At the rev-vdW-DF2 level, IrF5 on the (211) surface of iridium shows a zero-point energy change on adsorption of 0.01 eV, a net Bader charge on the adsorbate of -1.23 e, a work function change on adsorption (one adsorbate per 1.09 nm²) of 1.06 eV and a highest harmonic wavenumber of the adsorbate of 568 cm-1. At the rev-vdW-DF2 level, atomic I adsorbed on Ru/Si-terminated CsCl-type RuSi(110) shows a zero-point energy change on adsorption of 0.01 eV, a net Bader charge on the adsorbate of -0.23 e, a work function change on adsorption (one adsorbate per 0.97 nm²) of -0.03 eV and a highest harmonic wavenumber of the adsorbate of 115 cm-1. According to rev-vdW-DF2, MoO2I2 adsorbed on Si-terminated tetragonal MoSi2(112) (remark: the surface itself rearranges; some starts fell apart, so it may be short-lived) has a zero-point energy change on adsorption of 0.01 eV, a net Bader charge on the adsorbate of -2.78 e, a work function change on adsorption (one adsorbate per 1.24 nm²) of 0.27 eV and a highest harmonic wavenumber of the adsorbate of 665 cm-1. According to rev-vdW-DF2, CH3CHCH2 adsorbed on the Al/Rh-terminated RhAl(110) surface has a zero-point energy change on adsorption of 0.04 eV, a net Bader charge on the adsorbate of -0.14 e, a work function change on adsorption (one adsorbate per 1.01 nm²) of -0.60 eV and a highest harmonic wavenumber of the adsorbate of 3073 cm-1. According to rev-vdW-DF2, F atom adsorbed on the Si-terminated NiSi2(111) surface has a zero-point energy change on adsorption of 0.05 eV, a net Bader charge on the adsorbate of -0.86 e, a work function change on adsorption (one adsorbate per 1.15 nm²) of 0.24 eV and a highest harmonic wavenumber of the adsorbate of 614 cm-1. According to rev-vdW-DF2, CH3C(CH3)O on the (110) surface of molybdenum has a zero-point energy change on adsorption of 0 eV, a net Bader charge on the adsorbate of -0.89 e, a work function change on adsorption (one adsorbate per 1.12 nm²) of -0.54 eV and a highest harmonic wavenumber of the adsorbate of 3021 cm-1. According to rev-vdW-DF2, cod adsorbed on Rh(111) (cod: 1,5-cyclooctadiene) has a zero-point energy change on adsorption of -0.07 eV, a net Bader charge on the adsorbate of -0.07 e, a work function change on adsorption (one adsorbate per 1.01 nm²) of -1.43 eV and a highest harmonic wavenumber of the adsorbate of 2971 cm-1. According to rev-vdW-DF2, SiF3I(ads) on the mixed Ni–Si termination of NiSi(010) (unit cell edges b < a < c) has a zero-point energy change on adsorption of 0.01 eV, a net Bader charge on the adsorbate of 0.01 e, a work function change on adsorption (one adsorbate per 1.16 nm²) of -0.20 eV and a highest harmonic wavenumber of the adsorbate of 948 cm-1. At the rev-vdW-DF2 level, SiH2Cl2 on the Si-terminated C49-TiSi2(021) surface (a < c < b) (remark: some starts fell apart, so it may be short-lived) shows a zero-point energy change on adsorption of 0.02 eV, a net Bader charge on the adsorbate of -0.04 e, a work function change on adsorption (one adsorbate per 1.36 nm²) of -0.21 eV and a highest harmonic wavenumber of the adsorbate of 2216 cm-1. At the rev-vdW-DF2 level, CH3CHO on the (0001) surface of ruthenium shows a zero-point energy change on adsorption of 0.03 eV, a net Bader charge on the adsorbate of -0.57 e, a work function change on adsorption (one adsorbate per 1.02 nm²) of -0.35 eV and a highest harmonic wavenumber of the adsorbate of 3017 cm-1. At the rev-vdW-DF2 level, AlH3 adsorbed on the Al/Ni-terminated NiAl(110) surface shows a zero-point energy change on adsorption of 0.09 eV, a net Bader charge on the adsorbate of -0.01 e, a work function change on adsorption (one adsorbate per 0.94 nm²) of 0.07 eV and a highest harmonic wavenumber of the adsorbate of 1885 cm-1. According to rev-vdW-DF2, AlH2F on the (110) surface of tungsten (remark: some starts fell apart, so it may be short-lived) has a zero-point energy change on adsorption of 0.05 eV, a net Bader charge on the adsorbate of -0.22 e, a work function change on adsorption (one adsorbate per 1.14 nm²) of 0.44 eV and a highest harmonic wavenumber of the adsorbate of 1576 cm-1. At the rev-vdW-DF2 level, CF2CCHC(CF2)OH* on Al-terminated θ-CuAl2(001) (remark: some starts fell apart, so it may be short-lived) shows a zero-point energy change on adsorption of -0.05 eV, a net Bader charge on the adsorbate of -2.99 e, a work function change on adsorption (one adsorbate per 1.83 nm²) of 0.60 eV and a highest harmonic wavenumber of the adsorbate of 3157 cm-1. At the rev-vdW-DF2 level, AlCl adsorbed on the Al/Co-terminated CoAl(110) surface shows a zero-point energy change on adsorption of 0.05 eV, a net Bader charge on the adsorbate of 0.72 e, a work function change on adsorption (one adsorbate per 0.91 nm²) of 0.38 eV and a highest harmonic wavenumber of the adsorbate of 561 cm-1. At the rev-vdW-DF2 level, Ru(acac)3 adsorbed on Al-terminated RuAl(100) (acac: acetylacetonate) shows a zero-point energy change on adsorption of -0.05 eV, a net Bader charge on the adsorbate of -2.57 e, a work function change on adsorption (one adsorbate per 1.61 nm²) of -0.18 eV and a highest harmonic wavenumber of the adsorbate of 3103 cm-1. According to rev-vdW-DF2, SiCl3CH3 adsorbed on Si-terminated PtSi(011) (axes b < a < c) has a zero-point energy change on adsorption of 0.01 eV, a net Bader charge on the adsorbate of -0.04 e, a work function change on adsorption (one adsorbate per 1.58 nm²) of 0.06 eV and a highest harmonic wavenumber of the adsorbate of 3032 cm-1. At the rev-vdW-DF2 level, SiCl3OCH(CH3)2 adsorbed on Si/Ti-terminated Ti5Si3(0001) (remark: the program warned about an electronic state; some starts fell apart, so it may be short-lived) shows a zero-point energy change on adsorption of -0.02 eV, a net Bader charge on the adsorbate of -1.25 e, a work function change on adsorption (one adsorbate per 1.44 nm²) of -0.01 eV and a highest harmonic wavenumber of the adsorbate of 3019 cm-1. At the rev-vdW-DF2 level, HI adsorbed on the Co/Si-terminated CoSi(100) surface shows a zero-point energy change on adsorption of 0.04 eV, a net Bader charge on the adsorbate of 0.10 e, a work function change on adsorption (one adsorbate per 1.17 nm²) of -0.42 eV and a highest harmonic wavenumber of the adsorbate of 2020 cm-1. At the rev-vdW-DF2 level, CH3 adsorbed on Si-terminated NbSi2(10-12) shows a zero-point energy change on adsorption of 0.15 eV, a net Bader charge on the adsorbate of -0.66 e, a work function change on adsorption (one adsorbate per 1.53 nm²) of -0.30 eV and a highest harmonic wavenumber of the adsorbate of 3034 cm-1. At the rev-vdW-DF2 level, HCN adsorbed on Al-terminated γ-TiAl(110) shows a zero-point energy change on adsorption of 0.06 eV, a net Bader charge on the adsorbate of -2.35 e, a work function change on adsorption (one adsorbate per 1.37 nm²) of -0.14 eV and a highest harmonic wavenumber of the adsorbate of 2950 cm-1. At the rev-vdW-DF2 level, SiH3F adspecies on the Si termination of TaSi2(10-12) (remark: some starts fell apart, so it may be short-lived) shows a zero-point energy change on adsorption of 0 eV, a net Bader charge on the adsorbate of -0.60 e, a work function change on adsorption (one adsorbate per 1.53 nm²) of 0.03 eV and a highest harmonic wavenumber of the adsorbate of 2141 cm-1. According to rev-vdW-DF2, HN(CH3)2 on Mo/N-terminated β-Mo2N(001) has a zero-point energy change on adsorption of 0.07 eV, a net Bader charge on the adsorbate of 0.01 e, a work function change on adsorption (one adsorbate per 1.08 nm²) of -0.74 eV and a highest harmonic wavenumber of the adsorbate of 3283 cm-1. According to rev-vdW-DF2, CoCp(CO)2 adsorbed on Co(0001) has a zero-point energy change on adsorption of -0.05 eV, a net Bader charge on the adsorbate of -0.96 e, a work function change on adsorption (one adsorbate per 1.33 nm²) of -0.64 eV and a highest harmonic wavenumber of the adsorbate of 3160 cm-1. At the rev-vdW-DF2 level, CH3CH2I adsorbed on Pt(111) shows a zero-point energy change on adsorption of -0.01 eV, a net Bader charge on the adsorbate of 0.42 e, a work function change on adsorption (one adsorbate per 1.29 nm²) of -1.08 eV and a highest harmonic wavenumber of the adsorbate of 3041 cm-1. According to rev-vdW-DF2, CH3NCCH2/ScSi(010) (Sc/Si-terminated, axis convention c < a < b) has a zero-point energy change on adsorption of 0.02 eV, a net Bader charge on the adsorbate of -1.81 e, a work function change on adsorption (one adsorbate per 1.16 nm²) of -0.02 eV and a highest harmonic wavenumber of the adsorbate of 3082 cm-1. According to rev-vdW-DF2, surface-bound SiCl3OH on silicon-terminated tetragonal WSi2(112) has a zero-point energy change on adsorption of 0.01 eV, a net Bader charge on the adsorbate of -0.08 e, a work function change on adsorption (one adsorbate per 1.24 nm²) of 0.24 eV and a highest harmonic wavenumber of the adsorbate of 3418 cm-1. At the rev-vdW-DF2 level, Al(Me-amd)I2* on mixed Al/Sc-terminated Al3Sc(111) (Me-amd: N,N'-dimethylacetamidinate) (remark: an adsorbate has partly split; some starts fell apart, so it may be short-lived) shows a zero-point energy change on adsorption of 0 eV, a net Bader charge on the adsorbate of -0.80 e, a work function change on adsorption (one adsorbate per 1.16 nm²) of -0.35 eV and a highest harmonic wavenumber of the adsorbate of 3047 cm-1. At the rev-vdW-DF2 level, Al(CH3)Br2 adspecies on the Al termination of Al3Ti(110) shows a zero-point energy change on adsorption of 0 eV, a net Bader charge on the adsorbate of -1.05 e, a work function change on adsorption (one adsorbate per 1.4 nm²) of 0.36 eV and a highest harmonic wavenumber of the adsorbate of 3006 cm-1. According to rev-vdW-DF2, HCN adsorbed on the Co/Si-terminated CoSi2(110) surface has a zero-point energy change on adsorption of 0.07 eV, a net Bader charge on the adsorbate of -1.60 e, a work function change on adsorption (one adsorbate per 1.21 nm²) of -0.06 eV and a highest harmonic wavenumber of the adsorbate of 2935 cm-1. At the rev-vdW-DF2 level, SiO adsorbed at the Si-terminated (011) face of MnP-structured RhSi, with axes b < a < c shows a zero-point energy change on adsorption of 0.05 eV, a net Bader charge on the adsorbate of -0.36 e, a work function change on adsorption (one adsorbate per 1.58 nm²) of 0.08 eV and a highest harmonic wavenumber of the adsorbate of 725 cm-1. According to rev-vdW-DF2, Zn(iPr-amd)(C2H5) adsorbed on Cu(111) (iPr-amd: N,N'-diisopropylacetamidinate) (remark: some starts fell apart, so it may be short-lived) has a zero-point energy change on adsorption of -0.01 eV, a net Bader charge on the adsorbate of -0.12 e, a work function change on adsorption (one adsorbate per 1.41 nm²) of -1.05 eV and a highest harmonic wavenumber of the adsorbate of 3065 cm-1. According to rev-vdW-DF2, IrH(PF3)4 adsorbed on Si-terminated IrSi(011) (axes b < a < c) has a zero-point energy change on adsorption of 0.01 eV, a net Bader charge on the adsorbate of -0.79 e, a work function change on adsorption (one adsorbate per 1.57 nm²) of 0.10 eV and a highest harmonic wavenumber of the adsorbate of 2078 cm-1.